Computed values

Crystal  Space group  Functional  E$_{f}$ [eV per atom]
TiWC2  R-3m  DFT (r2SCAN)  -0.50
CaIr$_{2}$B$_{2}$  Fddd  r2SCAN+rVV10  -0.74
AgFeS2  I-42d  DFT (r2SCAN)  -0.44
CsDy$_{2}$Cu$_{3}$S$_{5}$  Cmcm  DFT (r2SCAN)  -1.46
Hf$_{2}$Se (dihafnium selenide)  P6$_{3}$/mmc  DFT (r2SCAN)  -0.93
HfTaB$_{4}$  Immm  DFT-PBEsol  -0.91
Hf$_{3}$Mo$_{3}$SiSb$_{2}$  P$\bar{6}$2m  DFT (r2SCAN)  -0.52
KBi  P4/mmm  r2SCAN+rVV10  -0.44
Ag$_{3}$Pb$_{2}$Mg$_{2}$F$_{11}$  P$\bar{1}$  DFT (r2SCAN)  -2.51
ScTiB$_{4}$  P6/mmm  DFT (r2SCAN)  -1.01
KBeAs  P4/nmm  hybrid DFT (HSE06)  -0.41
NbSCl$_{3}$  P2/c  r2SCAN+D4  -1.43
ZrOs$_{2}$  I4/mmm  DFT (r2SCAN)  0.16
NaWO$_{3}$(OH)·H$_{2}$O  P2$_{1}$  r2SCAN+rVV10  -1.74
NaLiBi$_{2}$  Fm$\bar{3}$m  r2SCAN+rVV10  -0.33
Zn$_{3}$In$_{2}$O$_{6}$  R3m  DFT (r2SCAN)  -1.65